Computed values

At the optB88-vdW level, Bi substituting for Ta in WTaS₄ [No. 187] (1 in every 4 substituted) (remark: doubtful: it includes the strain energy of another functional's geometry) shows an energy of substitution of 6.12 eV. According to PBE, the MnP-type NiSi (100) surface (10.2 Å thick film) has a density of electronic states g(E) within roughly 0.2 eV on either side of the Fermi level of 0.412 states/eV per atom.